Pt5Cu (space group Amm2) by SevenNet-l3i5 (machine-learned potential) => formation energy -0.02 eV/atom
Ta2MnNi (space group P4/mmm) by SOGGA => density of states within about 0.2 eV of the Fermi level 0.921 states/eV per atom, mean Fermi velocity 3.247 10⁵ m/s